Simulation summary

We ran r2SCAN on cubic InP (indium phosphide) (F-43m) and found that its QTAIM atomic charge of P surrounded by 4 In is -0.96 e and its QTAIM atomic charge of In surrounded by 4 P is 0.96 e.